Task: estimate the r2SCAN on HSE06 geometries result for Fe_{Si} in beta-silicon nitride (charge +1, spin 5/2, about Cs symmetry, nucleus: N with 2 Si at 1.74 Å and 1 Fe at 1.85 Å, 1.85 Å from the atom with the most spin) (remark: a state with opposed spins is lower; not HSE06's ground state).
Answer: quadrupolar coupling constant C_Q for nitrogen-14 2.04 MHz and net unpaired spin inside the atomic Voronoi polyhedron 0.018 electrons

Task: estimate the r2SCAN on HSE06 geometries result for B_{Ga} in wurtzite gallium nitride (charge +1, spin 1/2, about C3v symmetry, nucleus: N with 4 Ga at 1.94 to 1.95 Å, 2.98 Å from the atom with the most spin, mean of 3 alike).
Answer: quadrupolar coupling constant C_Q for nitrogen-14 0.23 MHz and net unpaired spin inside the atomic Voronoi polyhedron 0.049 electrons